free-standing (101) slab of polar orthorhombic (Pca21) ZrO2 with 8 cation layers, [001] polar axis, 1×2 in-plane cell, 3 F⁻ per 74 Å² cell added to the positive side, each paired with one F replacing O on the negative side / r2SCAN+rVV10 (remark: not checked against measurements) / avg. O bond length (O CN = 3, negative polar face): 2.15 Å / avg. O Bader charge (bound to 3 cations, negative polar face): -1.32 e
free-standing (111) slab of polar orthorhombic (Pca21) HfO2 with 5 cation layers, ε_biaxial = -3%, bare slab, polar axis ∥ [001], +/− faces defined by as-cut P / r2SCAN+rVV10 (remark: not checked against measurements; the film left that phase as it relaxed, and what it became depends on the search) / average bond length of 3-fold coordinated O at the positive polar surface: 2.18 Å / average Bader charge of 3-fold coordinated O on the positive polar surface: -1.34 e / average bond length of 4-fold coordinated O at the positive polar surface: 2.17 Å / average Bader charge of 4-fold coordinated O on the positive polar surface: -1.34 e
free-standing (100) slab of polar orthorhombic (Pca21) Hf0.5Zr0.5O2 with 6 cation layers, polar axis along c, alternating Hf and Zr planes, 4 H2O adsorbed per 26 Å² surface cell on each side / r2SCAN+rVV10 (remark: not checked against measurements) / avg. O bond length (O CN = 3, negative polar face): 2.13 Å / avg. O Bader charge (bound to 3 cations, negative polar face): -1.33 e / average cation–OH bond length for 1-fold coordinated OH on the negative polar surface: 2.15 Å / average net Bader charge of 1-fold cation-coordinated OH at the negative polar surface: -0.71 e / d_avg(OH–cation) for 2-fold coordination at the negative polar surface: 2.14 Å / average QTAIM charge of OH with 2 cation neighbors at the surface with negative polarization charge: -0.67 e
free-standing (11-20)-cut membrane of corundum-structured Al2O3 (R-3c) comprising 6 cationic layers, planes indexed using lattice constants 4.8, 4.8, 13.0 Å, after adsorption of 1 H2O on each face of the 36 Å² cell / r2SCAN+rVV10 (remark: not checked against measurements) / mean bond distance from surface O to its 3 nearest-neighbor cations: 1.84 Å / average Bader charge of 3-fold coordinated surface O: -1.65 e / mean bond distance from surface O to its 4 nearest-neighbor cations: 1.93 Å / average Bader charge of 4-fold coordinated surface O: -1.68 e / average metal–OH bond length of surface μ_2-OH: 1.87 Å / average Bader charge per surface OH group with 2 cation neighbors: -0.85 e
free-standing (100) film of 8 cation layers cut from body-centred tetragonal (P42/mnm) ZnO, indexed with a = 5.5 Å, b = 5.5 Å, c = 3.3 Å, no adsorbates / r2SCAN+rVV10 (remark: not checked against measurements) / mean bond distance from surface O to its 3 nearest-neighbor cations: 1.88 Å / average Bader charge of 3-fold coordinated surface O: -1.23 e / mean bond distance from surface O to its 4 nearest-neighbor cations: 1.97 Å / average Bader charge of 4-fold coordinated surface O: -1.26 e